Computed values

Formula & Space group & Theory & Result \\
\hline
Ge2 Mg1 O6 Ru1 & C2/m & r²SCAN & isotropic shear modulus μ (Hill approximation) 63.92 GPa; E_Hill 161.9 GPa; ν (Hill average) 0.266; aggregate compressional wave velocity VP 6.007 km/s; polycrystalline transverse sound velocity 3.390 km/s \\
Al1 Au2 B1 Se4 & I-4 & GGA-PBEsol & cell volume per atom 21 A^3/atom \\